* MoP in P-6m2, dissolved Nb, rich limits set by the pure elements or spontaneous vacancies, ignoring other compounds: r2SCAN (remark: this method missed its lab check; this route is in doubt) equilibrium activation energy of diffusion by Mo vacancies, from its most stable site (Mo-rich) 6.35 eV, equilibrium activation energy of diffusion by Mo vacancies, from its most stable site (P-rich) 4.94 eV
* Mo3Al in Pm-3n, dissolved K, rich limits set by the pure elements or spontaneous vacancies, ignoring other compounds: PBEsol on r2SCAN geometries (remark: the same calculation in r2SCAN missed its lab check) equilibrium activation energy of diffusion by Mo vacancies, from its most stable site (Mo-rich) 5.54 eV, equilibrium activation energy of diffusion by Mo vacancies, from its most stable site (Al-rich) 5.22 eV